Calculated properties

crystal & symmetry & case & functional & remark & result \\
\hline
Si diffusion along the Σ7 (321)[-111] symmetric tilt grain boundary in fcc Ir & - & - & r2SCAN & this method missed its lab check & energy of substitutional Si relative to the lowest-energy Si configuration there 0.00 eV; energy of the Si–vacancy complex on Ir sites above the most stable Si configuration there 1.09 eV; excess energy of interstitial or interstitialcy Si over the most favorable Si state there 0.22 eV \\
Si & - & substitutional As impurity adjacent to interstitial Si, overall spin moment 0 μB when the defect charge is +3, 1 μB when it is +2 & HISS & one charge is never the lowest (negative U); the pair isn't bound at some charges; such values missed their lab check & Franck–Condon energy E$_{FC}$ in final charge state +3, from the ground-state geometry of initial charge state +2 0.39 eV; Huang–Rhys factor in charge state +3, starting from the geometry of charge state +2 19; effective vibrational energy ħΩ of the charge +3 state along the +3/+2 configuration coordinate 20 meV; Franck–Condon energy E$_{FC}$ in final charge state +2, from the ground-state geometry of initial charge state +3 0.28 eV; Huang–Rhys factor in charge state +2, starting from the geometry of charge state +3 13; effective vibrational energy ħΩ of the charge +2 state along the +3/+2 configuration coordinate 22 meV \\
GaN & - & Be substituting for Ga adjacent to Zn substituting for Ga, overall spin moment 1 μB when the defect charge is +1, 0 μB when it is 0 & HISS & one charge is never the lowest (negative U); this method missed its lab check & (0/+1) thermodynamic transition level above the valence band edge 1.00 eV; (0/+1) thermodynamic transition level below the conduction band edge 3.06 eV \\
HfZrO4 & Pc & Sc on Hf's site next to Si on Hf's site, polar orthorhombic phase, Hf and Zr in alternate (001) planes, charge 0, spin 1/2, about C1 symmetry, nucleus: Si with 6 O at 1.76 to 1.88 Å, part of the defect, 1.76 Å from the atom with the most spin & PBEsol on HSE06 geometries & a lower, rearranged state exists; the isotropic part lacks core polarization & ²⁹Si isotropic hyperfine coupling constant 27.9 MHz; anisotropic ²⁹Si hyperfine constant b (A∥ = a + 2b) -0.61 MHz \\
the reaction CH* → C* + H* on Al-terminated γ-TiAl(110) precovered with 15.3 Al per nm² & - & 1.37 nm² cell & optB88-vdW//rev-vdW-DF2 & the same calculation in rev-vdW-DF2 missed its lab check on clean surfaces' barriers & activation energy from the adsorbed reactant 1.55 eV; activation energy of the reverse reaction from the separately adsorbed products 1.79 eV; E$_{TS}$(covered) − E$_{TS}$(clean), both relative to the gas phase 0.70 eV \\
bond-breaking step HCOOH* → HCOO* + H* on fluorine-precovered rhodium (111), 9.9 F nm⁻² & - & periodic surface cell of 1.01 square nanometres & RPBE//rev-vdW-DF2 & not checked against measurements & reaction energy E$_{rxn}$, non-interacting separate adsorbates 0.80 eV \\
a free-standing (-111) film of 6 cation layers cut from monoclinic (P21/c) ZrO2 & - & with 2 H2O taken up on each face, doped with 1 Ge for Zr per 44 Å² cell, dopants in the outermost cation layer & one-shot HSE06 on r2SCAN+rVV10 orbitals and geometries & not checked against measurements; sensitive to the arrangement of H; the k-mesh can miss a band edge & ionization energy (IE) on the side nearer the dopant atoms 6.92 eV; ionization energy (IE) on the side opposite the dopants 7.35 eV; surface electron affinity on the side of the slab closer to the dopants 1.49 eV; E$_{vac}$ − E$_{CBM}$ at the far surface 1.92 eV; computed band gap E$_g$ (counting any surface states) 5.43 eV \\
W(110) with 0.5 ML O in threefold hollows, (2×1) & - & band of the antisymmetric W-O stretch of O bonded to Si and three W (the lower in wavenumber of 2 such; one mode per cell) at the reacting site after the step SiMe3(NMe2) → SiMe3* + NMe2*, slab model with a cell area of 1.1 nm² & rev-vdW-DF2 & such values missed their lab check in r2SCAN+rVV10; the product may have lower forms & ω$_{harm}$ 342 cm^-1 \\
hexagonal TaN & P$\bar{6}$m2, #187 & freestanding 1.3 nm (0001) film, 9 atomic planes, Ta termination on each side, ordered Cl adsorption on the top surface at 6.7 atoms nm⁻² & r2SCAN & a slightly lower magnetic state may exist & N(E$_F$) per atom of the conductor 0.215 states/(eV atom) \\
hydroxylated α-Al2O3(0001), with 15.3 bridging OH per nm² & - & O atom (in a molecule with no bond to the surface; bonded to C; accepting 2 H bonds from O) of intact adsorbed 2,2,6,6-tetramethyl-3,5-heptanedione (enol), coverage 0.73 per nm² & r2SCAN ΔSCF on r2SCAN+rVV10 geometries & not checked against measurements & core-level O 1s binding-energy shift (relative to O bonded to C in gaseous Hthd) -0.49 eV; initial-state part of the O 1s shift (relative to O bonded to C in gaseous Hthd) 0.33 eV; final-state (screening) part of the O 1s shift (relative to O bonded to C in gaseous Hthd) -0.82 eV \\
AlSb (F-43m) at a substitutional Te doping level of 2.7×10²⁰ cm⁻³ (Sb-site dopant fraction x = 1.56%) & - & neutral dopants in a periodic supercell, lattice constants fixed at the undoped r2SCAN+rVV10 values, without SOC & r2SCAN & the same calculation in HSE06 missed its lab check & computed carrier-induced bandgap shift at matched electron density (undoped host, uniform neutralising background) -0.004 eV; optical effective mass for the same electron doping modelled by a uniform neutralising background instead of dopants 0.390 m_0; Drude plasma frequency of the pristine host with the same electron concentration and a uniform compensating background 0.973 eV \\
a-InGaZnO (In:Ga:Zn = 10:1:1) & - & O atom (neighbours In at 2.06 Å (which has 5 O), In at 2.11 Å (5 O), In at 2.15 Å (5 O)), melt-quench model no. 5, without defects & r2SCAN ΔSCF & not checked against measurements; a learned potential made the glass & E$_B$(O 1s) − ⟨E$_B$(O 1s, defect-free film)⟩ -0.54 eV \\
amorphous In-Ga-Zn oxide (In:Ga:Zn = 1:3:6) & - & Ga atom (neighbours O at 1.82, 1.85 and 1.90 Å; H at 1.64 Å; nearest metal Ga at 3.03 Å; 1.64 Å from the defect) at an O vacancy holding one H (charge -1; as H on metal; the missing O was bonded to 1 Ga and 2 Zn; nearest metals Ga at 1.8 Å, Zn at 1.9 Å, Zn at 2.5 Å, Ga at 2.9 Å and Zn at 3.4 Å) & HSE06 ΔSCF on r2SCAN geometries & not checked against measurements; a learned potential made the glass; it may ionize in a larger cell; metals trap two of the electrons, and in HSE06 such forms are almost never as stable as charge +1; without the cell's charged background, about 0.2 eV higher per unit of positive charge & E$_B$(Ga 2p) − ⟨E$_B$(Ga 2p, defect-free film)⟩ -0.19 eV \\
amorphous Ga-Zn-O with Ga:Zn = 1:1 & - & Zn atom (bonded to 4 O; 3.89 Å from the defect) at an O vacancy (charge +2; the missing O was bonded to 2 Ga and 2 Zn; nearest metals Ga at 2.2 Å, Zn at 2.4 Å, Zn at 2.5 Å, Ga at 2.6 Å and Ga at 3.2 Å) & LAK on r2SCAN geometries & such values missed their lab check; a learned potential made the glass; the sign means little, as η is near 1 & nuclear quadrupole coupling constant C_Q of ⁶⁷Zn -21.9 MHz \\
solid Cr(C6H5Cl)(CO)3 (C6H5Cl has SMILES Clc1ccccc1) & - & crystalline molecular solid of P212121 symmetry, 4 formula units per primitive unit cell & r2SCAN+rVV10//rev-vdW-DF2 & the same calculation in rev-vdW-DF2 missed its lab check on differences between like compounds & electronic sublimation energy (no vibrational corrections) 115.2 kJ mol⁻¹; subl. enthalpy (298 K) 109.1 kJ mol⁻¹ \\
cubic Mo & Im$\bar{3}$m, #229 & (100) cleavage through a layer of substitutional S on Mo sites, 2.52 S atoms/nm² (1 per 4 primitive surface cells), charge-neutral supercell, cleaved between atomic layers 1.58 Å apart & r2SCAN+rVV10 on r2SCAN geometries & not checked against measurements; r2SCAN probably overstates the clean faces' magnetism & relaxed work of separation W$_{sep}$ (both surfaces combined) 6.23 J m-2 \\
α-SnO & P4/nmm, #129 & F substituting for O adjacent to a H interstitial, charge 0, C2 but nearly C2v symmetry, local vibrational mode: the highest of 3 & PBEsol at r2SCAN's lattice & - & harmonic vibrational wavenumber 1375 cm^-1 \\
monoclinic InGaZnO$_4$ & P2/m, #10 & Al substituting for Zn adjacent to a Zn-site vacancy, no cation disorder, net spin moment per supercell 1 μB in charge state 0 and 0 μB in charge state -1 & HISS & one charge is never the lowest (negative U); such values missed their lab check & vertical optical emission energy, conduction band to defect, charge 0 before capture 1.02 eV; vertical photoionisation energy for electron release from charge state -1 3.85 eV; vertical optical emission energy, defect to valence band, charge -1 before capture 0.20 eV; vertical photoionization energy for hole emission from charge state 0 3.03 eV \\
MgO & Fm-3m & Li on Mg's site next to N on O's site, charge +3, spin 1/2, about Cs symmetry, nucleus: O with 1 N at 1.36 Å and 4 Mg at 2.13 to 2.41 Å, 1.36 Å from the atom with the most spin, mean of 2 alike & PBEsol on HSE06 geometries & - & isotropic ¹⁷O HFCC -8.51 MHz; A$_{dip}$(¹⁷O) (A∥ = A$_{iso}$ + 2A_dip) -29.2 MHz; ¹⁷O quadrupole coupling constant -11.7 MHz; Voronoi atomic spin population ρ 0.166 electrons \\
(0001) face of beta-Si$_3$N$_4$ with surface densities of 6.0 nm⁻² F and 6.0 nm⁻² NH & - & Al atom (bonded to O and 2 C, and to F of the surface) of intact adsorbed AlMe2(OiPr), surface coverage 0.67 nm⁻² & HSE06 ΔSCF on r2SCAN+rVV10 geometries & its lab check passed, but had no case like this; its calibration, in a metal, may not carry over; at best metastable, as a reacted form is lower & Al 2p3/2 core-level binding energy (CLBE, from the surface's pre-adsorption vacuum level, aligned to one measured peak) 78.44 eV \\
tetragonal ZrO$_2$ & P4$_2$/nmc, #137 & Nb substituting for Zr & r2SCAN & this charge state isn't settled & nearest-neighbour distance d$_{NN}$ of Nb (neighbour: O), charge -3 2.11 Å; displacement of Nb from the lattice site in charge state -3 0.45 Å \\
Ru(10$\bar{1}$0) with 1.1×10¹⁴ Cl/cm² on its terrace & - & etch step *RuO2 + *Cl → RuO2Cl(g) (the Ru is an adatom, and takes Cl from the terrace), in-plane supercell area: 0.92 nm2 & rev-vdW-DF2//r2SCAN+rVV10 & not checked against measurements; its electronic state is in doubt; r2SCAN+rVV10's magnetism here may be an artefact; the open-shell product is less sure & max_(i<j) (E$_j$ − E$_i$) along the reaction path, including desorption 6.85 eV \\
single magnesium atom on the (0001) face of titanium & - & - & PBEsol & the same calculation in r2SCAN+rVV10 missed its lab check on barriers; the program warned about an electronic state & minimum activation energy for surface diffusion by hopping 0.031 eV \\
one O$_2$ molecule on free-standing 1L 1H-MoS$_2$ with a closest-spaced pair of S vacancies, one in the upper and one in the lower face & - & dissociative chemisorption state & HSE06-D3(BJ) on r2SCAN+rVV10 geometries & one such state, which may not be the lowest & computed Γ-point band gap (79-atom sheet supercell) 2.07 eV \\